According to RPBE, an O vacancy near the interface of nitrided SiO2 on Si(001) (0.2 Å into the amorphous SiO2 from interface 1, total charge 0, reaction: Si-Si + H2 → Si-H + H-Si) (remark: one path at one site in one model; an end point may not be fully relaxed; not checked against measurements) has a forward barrier height of 1.38 eV, an energy of the transition state relative to the final state of 1.58 eV and an energy of reaction (final minus initial state) of -0.19 eV.
According to HSE06, oxygen vacancy (V_O) close to the interface between amorphous SiO2 and amorphous InGaZnO4 (model 2) (1.3 Å into the amorphous InGaZnO4 from interface 2, total charge +2, reaction: H in the O vacancy + H on a nearby anion → the vacancy + H2) (remark: one path at one site in one model; the reactants have a lower arrangement; not checked against measurements) has a forward barrier height of 0.37 eV and an energy of reaction (final minus initial state) of 0.18 eV.